DFT results

We ran DFT (PBEsol) on P_O (6-fold site) in orthorhombic CoLa2O4 [Cmce, No. 64] (1 out of 16) (remark: doubtful) and found that its total magnetic moment per cell is 6.523 μB.